{"compound": "Cr4RhPd", "space_group": "F-43m, #216", "method": "r2SCAN meta-GGA", "electric field gradient (EFG) V_zz at palladium nuclei [×10²¹ V/m²]": -2.02, "Pd quadrupolar asymmetry parameter η_Q": 0.00, "unsigned quadrupole coupling constant (QCC) of Pd [MHz]": 32.2, "highest ν_NQR(Pd) [MHz]": 9.67}
{"compound": "MoCr7", "space_group": "R-3m, #166", "method": "r2SCAN meta-GGA", "ΔH_f [eV per atom]": 0.06}
{"compound": "HgAt3", "space_group": "C2", "method": "r2SCAN+rVV10", "average QTAIM charge of Hg [e]": 0.29, "average QTAIM charge of At [e]": -0.10}
{"compound": "Ca2Cu2ThS5", "space_group": "C2/m", "method": "r2SCAN + SOC", "spin splitting ΔE_VB [meV]": 0.00, "linear spin-splitting coefficient for holes [eV Å]": 0.00, "conduction-band spin splitting Δ_c [meV]": 0.00, "conduction-band spin-splitting coefficient α [eV Å]": 0.00}
{"compound": "Rb2EuI4", "space_group": "Pbam, #55", "method": "r2SCAN+rVV10 shifted to the HSE06 gap", "refractive index n (λ → ∞)": 1.72, "ion-clamped dielectric constant": 2.97, "n at 589 nm": 1.76, "optical anisotropy Δn in the long-wavelength limit": 0.012, "birefringence at 589 nm": 0.017, "ν_d": 30}
{"compound": "NaBa2Nb5O15", "space_group": "P4bm", "method": "r2SCAN + SOC", "spin splitting ΔE_VB [meV]": 0.00, "conduction-band spin splitting Δ_c [meV]": 8, "conduction-band spin-splitting coefficient α [eV Å]": 0.10}
{"compound": "ZnAlBS4", "space_group": "I-4, #82", "method": "r2SCAN meta-GGA", "highest ν_NQR(S) [MHz]": 9.97}
{"compound": "Na2CrCl4", "space_group": "P21/c, #14", "method": "r2SCAN+U", "K_0 [GPa]": 27}
{"compound": "SmPdAl", "space_group": "Pnma, #62", "method": "r2SCAN meta-GGA", "stiffness coefficient c11 [GPa]": 134, "stiffness coefficient c12 [GPa]": 65.7, "stiffness coefficient c13 [GPa]": 84.4, "stiffness coefficient c22 [GPa]": 147, "stiffness coefficient c23 [GPa]": 84.6, "stiffness coefficient c33 [GPa]": 129}
{"compound": "CaY2SnO6", "space_group": "R3, #146", "method": "r2SCAN meta-GGA", "stiffness coefficient c15 [GPa]": 8.8}
{"compound": "BaSr2MnBr8", "space_group": "P2/m", "method": "r2SCAN+U+rVV10", "density of states effective mass for electrons [m_e]": 0.28, "effective density of states in the conduction band at 300 K [per cm³]": 3.7e+18, "separation between the lowest conduction band and the next one of the same spin [eV]": 1.00, "separation between E_c↑ and E_c↓ [eV]": 0.28, "effective mass of a hole (m*_h) [m_e]": 2.9, "density-of-states mass m_d* for holes [m_e]": 2.6}
{"compound": "Sc2PS", "space_group": "R-3m, #166", "method": "r2SCAN meta-GGA", "shortest Sc–P distance [Å]": 2.60, "shortest Sc–S distance [Å]": 2.67}
{"compound": "Ca2PbI6", "space_group": "R-3m, #166", "method": "r2SCAN+rVV10", "average electron effective mass [m_e]": 0.44}
{"compound": "Cu(AsF6)2", "space_group": "P-1", "method": "r2SCAN+U+rVV10", "magnetic moment [μ_B/atom]": 0.00}
{"compound": "La2PdZn4Ga3", "space_group": "P-4m2, #115", "method": "r2SCAN meta-GGA", "ω_p [eV]": 4.23, "rms electron group velocity at E_F [×10⁵ m/s]": 6.17, "figure of merit ρ_0λ [×10⁻¹⁶ Ω m²]": 18.3, "minimum plasma frequency [eV]": 4.13, "maximum plasma frequency [eV]": 4.29, "resistivity–mean free path product along the best axis [×10⁻¹⁶ Ω m²]": 17.6}
{"compound": "Ba3MgPtO6", "space_group": "R-3c, #167", "method": "r2SCAN meta-GGA", "density of states effective mass for electrons [m_e]": 14, "effective density of states in the conduction band at 300 K [per cm³]": 1.4e+21, "energy separation between the two lowest conduction bands [eV]": 0.00, "effective mass of a hole (m*_h) [m_e]": 3.4, "density-of-states mass m_d* for holes [m_e]": 7.4, "effective density of states in the valence band at 300 K [per cm³]": 5e+20}
{"compound": "Pd8Al2Si", "space_group": "C2/m, #12", "method": "r2SCAN meta-GGA", "stiffness coefficient c44 [GPa]": 63.9, "stiffness coefficient c55 [GPa]": 39.1, "stiffness coefficient c66 [GPa]": 58.6, "stiffness coefficient c15 [GPa]": -16.7, "stiffness coefficient c25 [GPa]": 20.5, "stiffness coefficient c35 [GPa]": -4.1}
{"compound": "Ag2GaSe2S", "space_group": "Cc, #9", "method": "r2SCAN meta-GGA", "shortest Ga–S distance [Å]": 2.26, "shortest Ga–Se distance [Å]": 2.41, "shortest Ag–S distance [Å]": 2.47}
{"compound": "V3ZnC", "space_group": "Cmcm, #63", "method": "r2SCAN meta-GGA", "shortest V–C distance [Å]": 1.98, "shortest V–Zn distance [Å]": 2.59}
{"compound": "ordered ThSb0.5As0.25P0.25", "space_group": "P2/m, #10", "method": "r2SCAN+rVV10", "Im ε_inter at ħω = 3 eV": 11, "Im ε_inter at ħω = 5 eV": 7.9}
{"compound": "Ba3Mn2TiO9", "space_group": "P63/mmc, #194", "method": "r2SCAN+U", "V/N [Å³ per atom]": 12.7}
{"compound": "Rb2TlScBr6", "space_group": "R-3", "method": "HSE06 hybrid DFT", "calculated minimum direct energy gap [eV]": 4.01, "calculated E_gap with SO coupling [eV]": 3.83, "calculated smallest same-k valence-to-conduction gap with SOC [eV]": 3.87}
{"compound": "Li3SrVN3", "space_group": "R-3, #148", "method": "HSE06 hybrid DFT", "calculated minimum direct energy gap [eV]": 3.47, "calculated E_gap with SO coupling [eV]": 3.47}
{"compound": "Y2Sc4S9", "space_group": "P-3c1, #165", "method": "r2SCAN meta-GGA", "stiffness coefficient c11 [GPa]": 126, "stiffness coefficient c12 [GPa]": 67.5, "stiffness coefficient c13 [GPa]": 58.7, "stiffness coefficient c33 [GPa]": 122, "stiffness coefficient c44 [GPa]": 40.3, "stiffness coefficient c14 [GPa]": -3.7}
{"compound": "YHf4Ir5", "space_group": "P4/mmm", "method": "r2SCAN meta-GGA", "Re(ε) at 633 nm": -1.7, "ε_2 at 633 nm": 10}
{"compound": "Ce2PuO4Se", "space_group": "P4/mmm", "method": "r2SCAN+U", "ab-plane effective electron mass [m_e]": 17, "electron effective mass m_e* along the c direction [m_e]": 11}
{"compound": "Ir4PdIn5", "space_group": "P4/mmm, #123", "method": "r2SCAN meta-GGA", "ΔH_f [eV per atom]": -0.24}
{"compound": "Cs2UF6", "space_group": "P-3m1, #164", "method": "r2SCAN+U", "width of the fully spin-polarized energy window below the VBM [eV]": 4.05, "opposite-spin conduction band edge above the CBM [eV]": 0.55}
{"compound": "Ti3Ga7", "space_group": "C2/m, #12", "method": "r2SCAN meta-GGA", "Im ε_inter at ħω = 0.5 eV": 40, "Im ε_inter at ħω = 0.75 eV": 45, "Im ε_inter at ħω = 1 eV": 36, "Im ε_inter at ħω = 1.25 eV": 30, "Im ε_inter at ħω = 1.5 eV": 28, "Im ε_inter at ħω = 2 eV": 25}
{"compound": "FrIrCl6", "space_group": "R-3m", "method": "r2SCAN meta-GGA", "site-averaged Ir spin moment (incl. induced contributions) [μ_B]": 1.99}
{"compound": "LaNiRhSb2", "space_group": "P4/nmm, #129", "method": "r2SCAN meta-GGA", "shortest Ni–Sb distance [Å]": 2.51, "shortest Rh–Sb distance [Å]": 2.66, "shortest La–Rh distance [Å]": 3.38}
{"compound": "CaGa2Sb2O7", "space_group": "R32", "method": "r2SCAN shifted to the HSE06 gap", "refractive index n (λ → ∞)": 1.89, "ion-clamped dielectric constant": 3.58, "n at 589 nm": 1.94, "optical anisotropy Δn in the long-wavelength limit": 0.107, "birefringence at 589 nm": 0.126, "ν_d": 24}